DFT results

Compound	Symmetry	Functional	net magnetization [μB/atom]
Ni₂PtFe₃	Cmmm	DFT (PBEsol)	1.6